Calculated properties

GGA-PBEsol run on Co8LiZn3Ge4 (space group I4/mmm) finished: density of states within about 0.4 eV of the Fermi level = 0.542 states/eV per atom, shear modulus (Hill average) = 79.35 GPa, Young's modulus (Hill average) = 207.1 GPa, highest zone-centre vibration of the computed cell = 459.4 cm⁻¹, energy of mixing from Co2ZnGe and Co2LiGe in the P4/mmm structure = -29.75 meV/atom, Poisson's ratio (Hill average) = 0.305
GGA-PBEsol run on ZrMnGe2 (space group No. 129), Mo substitutional on Mn (Mo_Mn), 1 in 8 finished: density of states within about 0.4 eV of the Fermi level = 0.486 states/eV per atom, spin polarisation near the Fermi level = 16.18 %, largest spin moment on one atom = 2.244 μB
GGA-PBEsol run on InSb-IV (space group Cmcm), Hf substituting for In (site 1 of 2), 1 in 12 finished: density of states within about 0.4 eV of the Fermi level = 0.385 states/eV per atom
GGA-PBEsol run on MgAg6Bi (space group No. 187), neutral Ag vacancy defect (Vac_Ag) (site 2 of 2), 24-atom cell finished: density of states within about 0.4 eV of the Fermi level = 0.328 states/eV per atom
r2SCAN+rVV10 run on LaNiCu11 (space group No. 2), neutral Ni-on-Cu antisite defect (Ni_Cu) (next to 8 Cu and 2 Ni), 26-atom cell finished: density of states within about 0.4 eV of the Fermi level = 0.409 states/eV per atom
GGA-PBEsol run on YbOs2 (space group P63/mmc), Y substituting for Yb, 1 in 12 finished: density of states within about 0.4 eV of the Fermi level = 2.786 states/eV per atom
r²SCAN run on NbPd2 (space group No. 71), Mn substitutional on Pd (Mn_Pd), 5.56% Mn finished: density of states within about 0.4 eV of the Fermi level = 0.626 states/eV per atom, spin polarisation near the Fermi level = -4.58 %, net spin moment of the cell = 3.895 μB, largest spin moment on one atom = 3.991 μB
HSE run on Ti2RuZn (space group No. 123), Ga substitutional on Zn (Ga_Zn), 1 in 8 finished: density of states within about 0.4 eV of the Fermi level = 0.311 states/eV per atom
HSE run on TaRhP (space group P31m), neutral P vacancy (3-fold site), 27-atom cell finished: density of states within about 0.4 eV of the Fermi level = 0.465 states/eV per atom
r2SCAN+SOC run on La6PSb5 (space group C2/m), Ca substituting for La (site 2 of 2), 1 in 18 (remark: doubtful) finished: density of states within about 0.4 eV of the Fermi level = 0.261 states/eV per atom
GGA-PBEsol run on ScFe4Ga (space group No. 216), Nb substitutional on Sc (Nb_Sc), 1 in 4 finished: density of states within about 0.4 eV of the Fermi level = 0.799 states/eV per atom, spin polarisation near the Fermi level = -6.32 %, largest spin moment on one atom = 1.696 μB
DFT-LDA run on Ca6NiAs2 (space group No. 189), neutral Ca vacancy defect (Vac_Ca) (11-fold site), 27-atom cell finished: density of states within about 0.4 eV of the Fermi level = 0.598 states/eV per atom, net spin moment of the cell = 0.000 μB, largest spin moment on one atom = 0.000 μB
r²SCAN run on Mn2CoPt2Ni11 (space group No. 47), neutral Mn vacancy defect (Vac_Mn) (next to 12 Ni), 32-atom cell finished: density of states within about 0.4 eV of the Fermi level = 0.950 states/eV per atom, spin polarisation near the Fermi level = -65.36 %, net spin moment of the cell = 33.16 μB, largest spin moment on one atom = 3.774 μB
r²SCAN run on Pt2PdGe (space group Fmmm), Ag substituting for Pt (13-fold site), 1 in 16 finished: density of states within about 0.4 eV of the Fermi level = 0.301 states/eV per atom
WC run on Ti5V3O16 (space group P1) finished: density of states within about 0.4 eV of the Fermi level = 0.253 states/eV per atom, spin polarisation near the Fermi level = 94.07 %, largest spin moment on one atom = 0.976 μB
r²SCAN run on TiV5Sn2 (space group P-4m2), Hf substituting for Ti, 1 in 4 finished: density of states within about 0.4 eV of the Fermi level = 1.266 states/eV per atom